## ordered AlP0.5Sb0.5 [P3m1, No. 156], neutral Al_i center, supercell size: 36 atoms, reference: pure elements
PBEsol results
remark: doubtful
ΔEf: 1.88 eV

## ScGa2AlN4 [P-42m]
PBE0 results
calculated largest gap near EF: 4.605 eV
calculated HOMO-LUMO gap: 4.605 eV

## CsCl-type YCu, (1 1 0)-oriented surface, 7.4 Å slab
PBE results
mean nearest-neighbour (NN) spacing: 2.929 angstrom
z_max − z_min of the slab's atomic positions: 4.913 angstrom
smallest interatomic separation: 2.847 angstrom

## CdZn4S4Se [R3m], (11-20) surface, 3.9 Å film
PET-OMAD-S (machine-learned potential) results
E_surf: 0.32 J/m^2

## MgZrTiO5 [Amm2]
PBEsol results
heat of formation: -3.20 eV/atom

## Sb2S3 [C2/m, No. 12], two-dimensional crystal, 2 layers thick
HSE06@PBE results
EA: 4.58 eV

## SnSi5C6 [P31m, No. 157]
rSCAN results
calculated largest gap near EF: 2.823 eV
calculated HOMO-LUMO gap: 2.823 eV

## tin silicide SnSi11 [P-4m2, No. 115], neutral V_Si center (site 5 of 6), supercell of 24 atoms
PBEsol results
average outward displacement of the defect's nearest neighbors: -0.145 angstrom
displacement d_max of the most displaced host atom: 1.115 angstrom